Computed values

YZrNi8B2 (P6/mmm) was studied in r²SCAN, where its density ρ equals 7.86 g/cc, its ΔE vs. competing phases equals 17 meV atom⁻¹, its E_coh equals 5.40 eV/atom and its electronic DOS g(EF) equals 0.50 per eV per atom.
Within r²SCAN, Zr16PdAs15 (Im-3m) is found to have a density ρ of 6.87 g/cc, a ΔE vs. competing phases of 64 meV atom⁻¹, an E_coh of 5.55 eV/atom and an electronic DOS g(EF) of 0.43 per eV per atom.
Within r2SCAN+rVV10, Ag3SnTe3 (R-3) is found to have a ΔEf of -0.11 eV/atom.
An interstitial H atom (H_i) in Ba4ZrN4 (P-1) was studied in the study of a defect in HSE06 (on r2SCAN+rVV10's structures), where its defect acceptor ionization energy EA − EV calculated with HSE06 equals 1.24 eV, its deepest defect level from the nearest band edge (HSE06) equals 0.66 eV and its interstitial H donor level below the CBM (HSE06) equals 0.66 eV.
Within r²SCAN, Mn4FeGa (C2/m) is found to have a min(E_non-FM) − EFM of -171.2 meV per magnetic atom.
Within r²SCAN, Mg3RhSn (Cmcm) is found to have a G-modulus of 35 GPa and an elastic modulus (E) of 90 GPa.
Within rev-vdW-DF2, NaZr3Te6 (P-3m1) is found to have a magnetic moment per atom of 0.00 Bohr magnetons per atom.
Within RPBE, the (110) surface of Ni2HfGa (Fm-3m) is found to have an adsorption energy of atomic nitrogen at the GGA-RPBE level of -1.57 eV.